{"compound": "wurtzite AlN", "system": "Ni_{Al} defect, charge 0, spin 3/2, about C3v symmetry, nucleus: Ni with 4 N at 1.93 to 1.95 Å, part of the defect and with the most spin", "method": "HSE", "remark": "transition-metal guests' couplings missed their lab check; much of the isotropic part may be the PAW potential's error; the orbital term is left out, and may be large", "principal component of A(⁶¹Ni) with the smallest absolute value [MHz]": 57.0, "principal component of A(⁶¹Ni) with the second-largest absolute value [MHz]": 57.0, "principal component of A(⁶¹Ni) with the largest absolute value [MHz]": 64.4, "⁶¹Ni core-polarisation contact hyperfine term [MHz]": 60.0}